Simulation summary

bare Mo(110) versus amorphous SiO2 with 4.1 OH per nm², initial uptake of Mo(CO)6 after the inhibitor acetylacetone (enol) (100 Pa; a full layer wherever it stays), precursor at 10 Pa | transition-state theory on rev-vdW-DF2//r2SCAN+rVV10 (no better than guessing on published processes) (remark: this method missed its lab check on sticking probabilities; first steps on ideal surfaces, not a film's selectivity; one patch of a glass that a learned potential made; the limits are for a further step that takes 1 s or no time; the slab has a lower form; this approach missed its lab check on selectivity; uptake on Mo(110) is rough) | lower limit of log_10[R_uptake(Mo(110))/R_uptake(SiO2)] at 150 °C -15.5 | lower limit of log_10[R_uptake(Mo(110))/R_uptake(SiO2)] at 250 °C -15.0 | lower limit of log_10[R_uptake(Mo(110))/R_uptake(SiO2)] at 350 °C -13.1 | orders of magnitude by which uptake on Mo(110) is faster than on SiO2 at 150 °C, upper limit -7.6 | orders of magnitude by which uptake on Mo(110) is faster than on SiO2 at 250 °C, upper limit -6.8 | orders of magnitude by which uptake on Mo(110) is faster than on SiO2 at 350 °C, upper limit -6.2